Calculated properties

At the r2SCAN level, Co2Al5 in R-3m shows a total magnetic moment per atom of 0.24 μ_B/atom.